Cd3Hg2Te5 (Imm2, orthorhombic)
functional: DFT-PBEsol
volume: 34.3 Å³ per atom

Rh2As2SeS (P2_1, monoclinic)
functional: PET-OMAD-S+D3(BJ) (machine-learned potential)
E_form: -0.69 eV atom⁻¹

MgCdZn2S4 (R3m), -2.4% uniaxial strain along [11-20]
functional: MS1
theoretical band gap: 2.13 eV

MgScCuZn (F-43m, cubic)
functional: vdW-DF3-opt1
volume: 16.2 Å³ per atom